KHCl2 (R-3m) by LDA → lowest Γ-point phonon frequency excluding acoustic modes (imaginary reported as negative) 98.80 cm⁻¹, mean high-frequency relative permittivity 2.276, n$_{∞}$ (orientational average) 1.509, birefringence (n$_{e}$ − n$_{o}$) 0.197
tin lead silicide (Sn$_{4}$PbSi$_{3}$) (R3m) by HISS (remark: without LO-TO splitting) → top zone-centre optical mode 475 cm⁻¹
Al2In3Ga3N8 (P3m1) by HSE06 → lowest Γ-point phonon frequency excluding acoustic modes (imaginary reported as negative) 49.20 cm⁻¹
RbLiGeF$_{6}$ (P312) by r²SCAN → lowest Γ-point phonon frequency excluding acoustic modes (imaginary reported as negative) 66.17 cm⁻¹, mean high-frequency relative permittivity 1.866, n$_{∞}$ (orientational average) 1.366, birefringence (n$_{e}$ − n$_{o}$) -0.003
calcium sulfide (CaS$_{2}$) (C2/c) by r²SCAN → static k value 10.9
Sc7InN8 (P4/mmm) by r²SCAN → average volume per atom 11.5 A^3/atom
AgCuHgSiTe$_{4}$ (I-4) by r²SCAN+rVV10 (remark: doubtful: the gap is so narrow that the bands may be inverted) → conduction-band effective mass 0.04 mₑ
orthorhombic CdP$_{2}$ by PET-OMAD-S (machine-learned potential) → Voigt–Reuss–Hill shear modulus 28.55 GPa, modulus of elasticity (Hill average) 74.21 GPa, Poisson's ratio from the Hill-averaged bulk and shear moduli 0.300, longitudinal wave velocity of the polycrystalline aggregate 4.860 km s⁻¹, shear sound speed (polycrystalline) 2.599 km s⁻¹, θ$_{D}$ from elastic constants 304.6 K
cesium yttrium cadmium bromide (CsYCdBr$_{6}$) (P312) by LDA → conduction-band effective mass 0.53 mₑ
LaPdMnGe2 (I-4m2), at 20 GPa by HSE06 → near-Fermi-level density of states (DOS, window half-width ≈ 0.2 eV) 0.215 states/eV per atom, degree of spin polarisation around E$_{F}$ 18.84 %, maximum local spin moment 4.046 μ_B
lead bismuth titanium oxide (PbBi$_{2}$TiO$_{6}$) (R3), on the lattice of PbBi2ZrO6 by r²SCAN → calculated minimum direct band gap 2.740 eV
Y2Co2Ga (Immm) by LDA → near-Fermi-level density of states (DOS, window half-width ≈ 0.4 eV) 0.912 states/eV per atom
Ag$_{2}$SiTe$_{3}$ (P2$_{1}$/c) by HSEsol+SOC → calculated bandgap energy 0.82 eV
Ca$_{3}$S$_{2}$Se (P-3m1), -2.4% biaxial strain in the (10-10) plane by PET-MAD-S 1.6 (machine-learned potential) → average volume per atom 23.4 A^3/atom
indium manganese gallium fluoride (InMnGaF$_{6}$) (P312) by GW (G0W0 from r²SCAN) → calculated bandgap energy 6.11 eV
MoPt$_{2}$ intermetallic (Immm) by PBEsol+DMFT → largest lasting magnetic moment of any d shell in the paramagnetic regime 0.112 μ_B, maximum equal-time d-shell moment 1.786 μ_B, quasiparticle mass enhancement 1.079